* LaNbO6Sn2 [C2/m, #12]: AM05 enthalpy of formation -2.25 eV atom⁻¹
* eta-MgZn2 [P63/mmc, #194]: r²SCAN enthalpy of formation -0.15 eV atom⁻¹ [measured: formation enthalpy = -32.7 kJ/mol (MgZn2 type (C14), 298 K)]